HSE06-D3(BJ)//r²SCAN+rVV10 run on SiO2(101) (α-cristobalite, 4.9 single silanols/nm²), reaction O-SiI3* + H → O-SiI2* + HI (ligand's removal by a hydrogen atom; following O-H* + SiI4 → O-SiI3* + HI; the grafted Si is bonded to one O of the surface), 1.63 nm² surface cell finished: calculated thin-slab Eg including surface states prior to reaction = 4.74 eV, E_HOMO (slab, vs. vacuum, before reaction) = -7.37 eV, lowest unoccupied eigenvalue of the slab prior to the step (E_vac = 0) = -2.63 eV, calculated thin-slab Eg including surface states after reaction and desorption of any gaseous byproduct = 2.33 eV, vacuum-referenced highest occupied level of the reacted slab once any volatile product has desorbed = -6.31 eV, slab LUMO energy relative to vacuum after the reaction step (any gaseous product removed) = -3.98 eV
HSE06-D3(BJ)//r²SCAN+rVV10 run on H-covered Si(001)-2×1, reaction Ga(CH3)3(g) + H* → Ga(CH3)2* + CH4(g) (exchange with a surface group; the two bonds swap partners) at a surface Si atom, 2.36 nm² cell (remark: its k-points omit Γ, so the gap may be too wide) finished: calculated thin-slab Eg including surface states prior to reaction = 2.41 eV, E_HOMO (slab, vs. vacuum, before reaction) = -5.63 eV, lowest unoccupied eigenvalue of the slab prior to the step (E_vac = 0) = -3.22 eV, calculated thin-slab band gap including surface states at the transition state = 2.40 eV, calculated thin-slab Eg including surface states after reaction and desorption of any gaseous byproduct = 2.40 eV, vacuum-referenced highest occupied level of the reacted slab once any volatile product has desorbed = -5.49 eV